Computed values

ZrTe4 (P4/mcc)
functional: r²SCAN+rVV10
remark: without LO-TO splitting
maximum zone-center phonon frequency (no LO-TO splitting): 218 cm⁻¹

Sr2CuZn2P3 (P63/mmc), at 300 K
functional: r²SCAN
lattice thermal conductivity κ_L: 5.9 W/m·K
k_L (no isotope scattering): 6.0 W/m·K
lattice thermal conductivity at a crystallite size of 100 nm: 3.9 W/m·K
phonon thermal diffusivity D_ph: 3.1 mm²/s
C_V/V: 1.88 MJ/(m³ K)
heat-capacity-weighted anharmonic linewidth (% of frequency): 2.0

CaTa2O6 (P-31m)
functional: r²SCAN
remark: has imaginary modes
electronic contribution to the dielectric constant: 3.97
n: 1.99
birefringence magnitude: 0.332
reflectivity below the band gap: 0.110
α_e: 14.2 Å³ per formula unit
highest longitudinal-optic (LO) polar mode frequency: 726 cm⁻¹

YCl3 (yttrium chloride) (C2/m)
functional: r²SCAN+rVV10 and r²SCAN
strongest infrared line wavenumber: 234 cm⁻¹
intensity of the strongest IR band: 213 km/mol
ΣI_IR: 776 km/mol
highest longitudinal-optic (LO) polar mode frequency: 311 cm⁻¹

α-BaZn2As2 (Pnma)
functional: r²SCAN
thermal-expansion term (dE_g/dT)_TE at room temperature: 0.09 meV/K
lattice expansion contribution to the zero-point renormalization of the band gap: 8 meV
thermal expansion contribution to the band gap renormalization at room temperature (including zero-point expansion): 30 meV

AgZnPS4 (I-4), electrons
functional: HSE06 + SOC
thermopower at room temperature for a doping level of 1e+18 cm⁻³: -621 μV K⁻¹
thermopower at room temperature for a doping level of 1e+19 cm⁻³: -429 μV K⁻¹
thermopower at room temperature for a doping level of 1e+20 cm⁻³: -265 μV K⁻¹
thermopower at room temperature for a doping level of 1e+21 cm⁻³: -123 μV K⁻¹

SnSe2 (tin diselenide) (R-3m), hole transport
functional: HSE06 + SOC
thermopower at room temperature for a doping level of 1e+18 cm⁻³: 722 μV K⁻¹
thermopower at room temperature for a doping level of 1e+19 cm⁻³: 524 μV K⁻¹
thermopower at room temperature for a doping level of 1e+20 cm⁻³: 327 μV K⁻¹
thermopower at room temperature for a doping level of 1e+21 cm⁻³: 141 μV K⁻¹

CuAlTeSe (Cc)
functional: r²SCAN + SOC
intrinsic S(900 K) along the σ_max axis: -569 μV K⁻¹
zero-doping Seebeck coefficient at 900 K in the second most conductive principal direction: -579 μV K⁻¹
S (undoped, third-best conducting axis, 900 K): -614 μV K⁻¹